formula	system	theory	remark	result
the aqueous cleavage of the Si-Ge bond of Si(GeH3)(OH)2-GeH3 (a cluster model of SiGe) by HF with HCl	3 further explicit waters, etchant at 1 mol/L, its parts already together, associative path	ωB97M-V/SMD//B3LYP-D4	this method missed its lab check; in ωB97M-V/SMD it lies below a neighboring minimum, so is no barrier from that side	G$_{rel}$ of the 3rd TS (2 H transfers, T = 25 °C, separated reactants as reference) 54.2 kJ/mol
reaction Sc(Me-amd)Cp2* + H* → Sc(Me-amd)(Cp)* + CpH* on Al/Sc-terminated Al3Sc(111)	Me-amd: N,N'-dimethylacetamidinate	RPBE//rev-vdW-DF2	this method puts whole depositions too far uphill	ΔE of reaction with adsorbates at infinite separation 0.33 eV